| crystal | symmetry | case | functional | surface energy [J/m2] |
|---|---|---|---|---|
| LiAuH2 | R-3m | (11-20) surface, 14.1 Å film | r2SCAN+D3(BJ)-ATM | 0.54 |